r2SCAN+rVV10 shifted to the HSE06 gap run on Pa2SeCl8 (space group C2/m, No. 12) finished: calculated excess of the optical onset over the energy gap = 0.07 eV, lowest photon energy with direct absorption coefficient α_dir ≥ 10 μm⁻¹ = 2.79 eV, α_dir(589 nm) = 0.00 per μm, ideal solar conversion efficiency of a 0.5 micron thick PV cell without phonon-assisted absorption = 8.2 %
r2SCAN shifted to the HSE06 gap run on ZrCrAgSe4 (space group Imma, No. 74) finished: calculated excess of the optical onset over the energy gap = 0.09 eV, lowest photon energy with direct absorption coefficient α_dir ≥ 10 μm⁻¹ = 1.63 eV, α_dir(589 nm) = 18 per μm, ideal solar conversion efficiency of a 0.5 micron thick PV cell without phonon-assisted absorption = 28.6 %
r2SCAN+U shifted to the HSE06 gap run on Ti4Ca4O11 (space group Pm, No. 6) finished: calculated excess of the optical onset over the energy gap = 0.08 eV, lowest photon energy with direct absorption coefficient α_dir ≥ 10 μm⁻¹ = 1.17 eV, α_dir(589 nm) = 11 per μm, ideal solar conversion efficiency of a 0.5 micron thick PV cell without phonon-assisted absorption = 28.0 %
r2SCAN+rVV10 shifted to the HSE06 gap run on Cs3KAu2As2 (space group Pm) finished: calculated excess of the optical onset over the energy gap = 0.21 eV, lowest photon energy with direct absorption coefficient α_dir ≥ 10 μm⁻¹ = 2.27 eV, α_dir(589 nm) = 3.9 per μm, ideal solar conversion efficiency of a 0.5 micron thick PV cell without phonon-assisted absorption = 25.2 %
r2SCAN+rVV10 shifted to the HSE06 gap run on PuBi2K3Te6 (space group C2/m, No. 12) finished: calculated excess of the optical onset over the energy gap = 0.47 eV, lowest photon energy with direct absorption coefficient α_dir ≥ 10 μm⁻¹ = 3.30 eV, α_dir(589 nm) = 0.00 per μm, ideal solar conversion efficiency of a 0.5 micron thick PV cell without phonon-assisted absorption = 6.4 %
r2SCAN shifted to the HSE06 gap run on Pu2TlLiO8 (space group Cmmm, No. 65) finished: calculated excess of the optical onset over the energy gap = 0.08 eV, lowest photon energy with direct absorption coefficient α_dir ≥ 10 μm⁻¹ = 2.47 eV, α_dir(589 nm) = 0.00 per μm, ideal solar conversion efficiency of a 0.5 micron thick PV cell without phonon-assisted absorption = 12.7 %
r2SCAN shifted to the HSE06 gap run on copper zinc tin sulphide (space group I-4, No. 82) finished: calculated excess of the optical onset over the energy gap = 0.05 eV, lowest photon energy with direct absorption coefficient α_dir ≥ 10 μm⁻¹ = 2.21 eV, α_dir(589 nm) = 8.5 per μm, ideal solar conversion efficiency of a 0.5 micron thick PV cell without phonon-assisted absorption = 31.9 %
r2SCAN shifted to the HSE06 gap run on VTaMgO6 (space group P42nm, No. 102) finished: calculated excess of the optical onset over the energy gap = 0.41 eV, lowest photon energy with direct absorption coefficient α_dir ≥ 10 μm⁻¹ = 2.87 eV, α_dir(589 nm) = 0.00 per μm, ideal solar conversion efficiency of a 0.5 micron thick PV cell without phonon-assisted absorption = 8.9 %